Calculated properties

Q: What does r²SCAN give for tetragonal NbMnPd₂ [No. 123]?
A: The near-Fermi-level density of states (DOS, window half-width ≈ 0.4 eV) is 0.460 states/eV per atom, the spin polarisation near the Fermi level is -79.29 % and the maximum atom-resolved spin moment is 3.513 Bohr magnetons.

Task: estimate the GGA-PBEsol result for hexagonal Ba₄MgAg₂ [No. 194].
Answer: near-Fermi-level density of states (DOS, window half-width ≈ 0.4 eV) 0.942 states/eV per atom

Task: estimate the GGA-PBEsol result for Sb on the In site in rock-salt InAs (1 out of 27) (remark: doubtful).
Answer: near-Fermi-level density of states (DOS, window half-width ≈ 0.4 eV) 0.430 states/eV per atom

Q: What does r²SCAN give for Sn on the As site (site 1 of 3) in tetragonal Zr₂CuAs₄ [No. 115] (1 out of 16)?
A: The near-Fermi-level density of states (DOS, window half-width ≈ 0.4 eV) is 0.227 states/eV per atom.

Task: estimate the GGA-PBEsol result for In substituting for Mg in MgCuP [P63/mmc] (1 in 24).
Answer: near-Fermi-level density of states (DOS, window half-width ≈ 0.4 eV) 0.131 states/eV per atom

Task: estimate the HSE06 result for In on the Al site in trigonal Co₂AlSi₂ [No. 164] (1 out of 9).
Answer: near-Fermi-level density of states (DOS, window half-width ≈ 0.4 eV) 0.237 states/eV per atom

Q: What does r²SCAN give for a neutral H interstitial in BaSbAs2 [C2/m] (32-atom cell)?
A: The near-Fermi-level density of states (DOS, window half-width ≈ 0.4 eV) is 0.235 states/eV per atom.

Q: What does r2SCAN+D3(BJ) give for Nb substituting for Ta in Ta2PdSe6 [C2/m] (1 in 6)?
A: The near-Fermi-level density of states (DOS, window half-width ≈ 0.4 eV) is 0.161 states/eV per atom.

Q: What does MS-PBEl give for As on the Cu site in rhombohedral LaCuO₃ (doped with 12.5% arsenic)?
A: The near-Fermi-level density of states (DOS, window half-width ≈ 0.4 eV) is 0.257 states/eV per atom.

Task: estimate the r²SCAN result for orthorhombic LaMn₂B₂ [No. 69].
Answer: near-Fermi-level density of states (DOS, window half-width ≈ 0.4 eV) 0.497 states/eV per atom, spin polarisation near the Fermi level -29.05 % and maximum atom-resolved spin moment 2.193 Bohr magnetons

Task: estimate the GGA-PBEsol result for neutral antisite Ge on the Sn sublattice (next to 3 C and 1 Ge) in monoclinic Sn₂Si₆C₅Ge₃ [No. 6] (supercell of 32 atoms).
Answer: near-Fermi-level density of states (DOS, window half-width ≈ 0.4 eV) 0.187 states/eV per atom

Task: estimate the GGA-PBEsol result for a neutral vacant Hf site (6-fold site) in hexagonal Hf₃C₂Si [No. 194] (supercell of 36 atoms).
Answer: near-Fermi-level density of states (DOS, window half-width ≈ 0.4 eV) 0.253 states/eV per atom

Task: estimate the GGA-PBEsol result for vanadium on the Ti site in hexagonal TiTaAlC [No. 187] (1 out of 8).
Answer: near-Fermi-level density of states (DOS, window half-width ≈ 0.4 eV) 0.355 states/eV per atom

Q: What does SOGGA give for a neutral In vacancy (site 2 of 5) in La2CuIn7 [P4mm] (30-atom cell)?
A: The near-Fermi-level density of states (DOS, window half-width ≈ 0.4 eV) is 0.411 states/eV per atom.

Q: What does LDA give for Sc3RuCoGa4 [P-6]?
A: The near-Fermi-level density of states (DOS, window half-width ≈ 0.4 eV) is 0.582 states/eV per atom.

Q: What does GGA-PBEsol give for Be on the Si site in tetragonal Ta₂Si [No. 140] (doped with 6.25% beryllium)?
A: The near-Fermi-level density of states (DOS, window half-width ≈ 0.4 eV) is 0.579 states/eV per atom.